Simulation summary

At the DFT-r2SCAN level, polar orthorhombic ZrO2 (space group Pca2_1) with 6.25% of the cations replaced by Al and 3.12% of the anions replaced by F (zero pressure, single Zr30Al2O62F2 SQS realization, uniform (no nucleation or domain walls) switching through the tetragonal phase) (remark: not checked against measurements) shows a ferroelectric switching barrier of 41.9 meV per formula unit, an energy of the polarization-reversed state with respect to the starting state, for a fixed dopant arrangement of 26.6 meV per formula unit and a P_s along c (ΔP/2) of 41.4 μC/cm2.
At the DFT-r2SCAN level, sigma-9 (221)[1-10] symmetric tilt grain boundary in bcc Mo containing H (one segregated atom for every 0.89 nm² of boundary) (remark: only its sign was checked against measurements) shows a Rice-Wang change in work of separation per solute atom, solute at its most stable site on either fracture surface (negative if embrittling) of -0.55 eV and a ΔW_sep per unit area with the solute on its preferred fracture surface, at the most stable site of -0.10 J/m2.